1. AuAl (space group #198): DFT-r2SCAN top of the filled d band -4.68 eV